{"compound": "chalcopyrite CdSiAs₂ (110)", "system": "8.5 Å thin film", "method": "DFT-PBEsol", "remark": "doubtful: it includes the strain energy of another functional's geometry", "surface formation energy [J m-2]": 0.63}
{"compound": "CoSn₂ (101)", "space_group": "I4/mcm, no. 140", "system": "8.2 Å thin film", "method": "DFT (LDA)", "remark": "doubtful: it includes the strain energy of another functional's geometry", "surface formation energy [J m-2]": 1.01}
{"compound": "TiTa (010)", "space_group": "Cmmm, no. 65", "system": "9.3 Å thin film", "method": "DFT-PBEsol", "remark": "doubtful: it includes the strain energy of another functional's geometry", "surface formation energy [J m-2]": 2.27}
{"compound": "rutile HfO₂ (100)", "system": "12.1 Å thin film", "method": "DFT-PBE", "surface formation energy [J m-2]": 1.23}
{"compound": "NbP (110)", "space_group": "I4₁md, no. 109", "system": "8.2 Å thin film", "method": "DFT-r2SCAN", "remark": "doubtful: it includes the strain energy of another functional's geometry", "surface formation energy [J m-2]": 2.22}
{"compound": "wurtzite AlP (11-20)", "system": "7.8 Å thin film", "method": "SevenNet-l3i5 (machine-learned potential)", "surface formation energy [J m-2]": 0.83}
{"compound": "InGaMgO4", "space_group": "R3m", "system": "(11-20) surface, 8.4 Å film", "method": "DFT (LDA)", "remark": "doubtful: it includes the strain energy of another functional's geometry", "surface formation energy [J m-2]": 1.51}
{"compound": "β-BeO (001)", "system": "9.4 Å thin film", "method": "SevenNet-l3i5+D3(BJ) (machine-learned potential)", "surface formation energy [J m-2]": 2.12}
{"compound": "ZrPtSi (110)", "space_group": "F-43m, no. 216", "system": "4.3 Å thin film", "method": "DFT (LDA)", "remark": "doubtful: it includes the strain energy of another functional's geometry", "surface formation energy [J m-2]": 2.32}
{"compound": "In4GaAs2Sb3", "space_group": "R3m", "system": "(11-20) surface, 9.0 Å film", "method": "LAK", "remark": "doubtful: it includes the strain energy of another functional's geometry", "surface formation energy [J m-2]": 0.38}
{"compound": "hexagonal ZnTe (10-10)", "space_group": "P6₃mc, no. 186", "system": "15.1 Å thin film", "expt.": "ZnTe (F-43m): surface energy = 0.56 J/m² ((110) face, fracture energy, fracture experiments)", "method": "RPBE+D3", "remark": "doubtful: it includes the strain energy of another functional's geometry", "surface formation energy [J m-2]": 0.32}
{"compound": "ZnO (10-10)", "system": "14.2 Å thin film", "method": "DFT (LDA)", "remark": "doubtful: it includes the strain energy of another functional's geometry", "surface formation energy [J m-2]": 1.05}
{"compound": "CoPd (110)", "space_group": "Pmmm, no. 47", "system": "8.5 Å thin film", "method": "MEAM (force field)", "surface formation energy [J m-2]": 1.72}
{"compound": "VTiSi₂ (010)", "space_group": "Cmmm, no. 65", "system": "8.4 Å thin film", "method": "DFT (LDA)", "remark": "doubtful: it includes the strain energy of another functional's geometry", "surface formation energy [J m-2]": 1.61}
{"compound": "ScTaO₄ (100)", "space_group": "Cmmm, no. 65", "system": "13.4 Å thin film", "method": "MACE-MPA-0 (machine-learned potential)", "surface formation energy [J m-2]": 1.48}
{"compound": "NiAs-type CrSb", "space_group": "P63/mmc", "system": "(10-10) surface, 3.4 Å film", "method": "DFT (LDA)", "remark": "doubtful: it includes the strain energy of another functional's geometry", "surface formation energy [J m-2]": 1.26}
{"compound": "Zr₂Al (101)", "space_group": "I4/mcm, no. 140", "system": "4.2 Å thin film", "method": "PET-MAD-S 1.6 (machine-learned potential)", "surface formation energy [J m-2]": 1.70}
{"compound": "GaAlNAs", "space_group": "P3m1", "system": "(11-20) surface, 7.2 Å film", "method": "PET-OMAD-S (machine-learned potential)", "surface formation energy [J m-2]": 0.19}
{"compound": "ordered In₀.₆Ga₀.₂Al₀.₂As (11-20)", "space_group": "R3m, no. 160", "system": "8.4 Å thin film", "method": "DFT-PBE", "remark": "doubtful: it includes the strain energy of another functional's geometry", "surface formation energy [J m-2]": 0.49}
{"compound": "ordered Zr₀.₅Ti₀.₅Si (010)", "space_group": "P2₁/m, no. 11", "system": "5.6 Å thin film", "method": "DFT-PBE", "surface formation energy [J m-2]": 1.80}
{"compound": "ordered TiSi₀.₅Ge₀.₅ (100)", "space_group": "C2/m, no. 12", "system": "8.7 Å thin film", "method": "DFT-PBEsol", "surface formation energy [J m-2]": 1.26}
{"compound": "Ti2SeS", "space_group": "Imm2", "system": "(100) surface, 10.0 Å film", "method": "PET-OMAD-S (machine-learned potential)", "surface formation energy [J m-2]": 1.51}
{"compound": "cotunnite-type PbF₂ (001)", "system": "11.5 Å thin film", "method": "revTPSS", "remark": "doubtful: it includes the strain energy of another functional's geometry", "surface formation energy [J m-2]": 0.18}
{"compound": "GaBi (100)", "space_group": "P4/nmm, no. 129", "system": "7.0 Å thin film", "method": "DFT-PBEsol", "remark": "doubtful: it includes the strain energy of another functional's geometry", "surface formation energy [J m-2]": 0.56}
{"compound": "LaSO (110)", "space_group": "Cmce, no. 64", "system": "8.0 Å thin film", "method": "DFT (LDA)", "remark": "doubtful: it includes the strain energy of another functional's geometry", "surface formation energy [J m-2]": 1.19}
{"compound": "IrPtSi₂ (010)", "space_group": "P2₁/m, no. 11", "system": "5.3 Å thin film", "method": "DFT-PBEsol", "surface formation energy [J m-2]": 2.12}
{"compound": "ordered Rb₀.₅K₀.₅Cl (110)", "space_group": "P4/mmm, no. 123", "system": "9.4 Å thin film", "method": "DFT-PBE", "remark": "doubtful: it includes the strain energy of another functional's geometry", "surface formation energy [J m-2]": 0.07}
{"compound": "Tl₂WCl₆ (110)", "space_group": "Fm-3m, no. 225", "system": "7.1 Å thin film", "method": "PET-OMat-S (machine-learned potential)", "surface formation energy [J m-2]": 0.04}
{"compound": "Sr₂CN₂Cl₂ (100)", "space_group": "C2/m, no. 12", "system": "9.5 Å thin film", "method": "revPBE", "surface formation energy [J m-2]": 0.62}
{"compound": "monoclinic Cu₂GeS₃ (010)", "space_group": "Cc, no. 9", "system": "17.0 Å thin film", "method": "r2SCAN+D3(BJ)-ATM", "surface formation energy [J m-2]": 0.63}
{"compound": "HfSn3O8", "space_group": "Cmmm", "system": "(010) surface, 6.9 Å film", "method": "DFT-r2SCAN", "remark": "doubtful: it includes the strain energy of another functional's geometry", "surface formation energy [J m-2]": 1.22}
{"compound": "Ge₄Si₃C (11-20)", "space_group": "R3m, no. 160", "system": "3.7 Å thin film", "method": "DFT (LDA)", "remark": "doubtful: it includes the strain energy of another functional's geometry", "surface formation energy [J m-2]": 0.75}